Simulation summary

Compound	Symmetry	Method	V/N [Å^3/atom]
C1 Cl2 Dy2	P3̄m1, #164	r2SCAN+rVV10	21.5